Simulation summary

| Formula | System | Functional | Remark | E_des of the gaseous product [eV] |
|---|---|---|---|---|
| (101)-oriented α-cristobalite SiO2 with 4.9 single surface silanol groups per square nanometer | etch step (*O)3HfF + HF(g) + H2O(g) → (*O)2HfF2···*OH + H2O(g) (HF adding across the Hf-O back bond, with H2O as the proton's relay; Hf in place of the reacting Si atom), 1.63 nm² slab model | RPBE//r²SCAN+rVV10 | not checked against measurements; a better way to the gas may need less | 0.50 |